r2SCAN+rVV10 gives the etch step (*Si)SiCl3 + HCl(g) → *SiH + SiCl4(g) (HCl breaking the last Si-Si back bond; once the site has reacted with 2 Cl2; Ge in place of one of the site's Si neighbours) on Si(100)(2×1)-Cl, one Cl atop each dimer atom (1.18 nm² surface cell) (remark: this method missed its lab check on barriers; a barrierless path may exist; a higher saddle may lie on the way; a lower path may exist; includes the strain of a crowded layer; other bonds change too; the saddle covers only a later part of the step) a ΔE‡ relative to the initial state of 1.35 eV and an energy of the TS referenced to the separated reactants of -0.08 eV.